DFT results

zircon (ZrSiO4), N interstitial defect (N_i)
functional: r²SCAN
remark: the spin is unsure; a lower state may be missing; this charge state isn't settled
N local moment for q = +4 (PAW sphere): 0.31 μ_B
N local moment for q = 0 (PAW sphere): 0.42 μ_B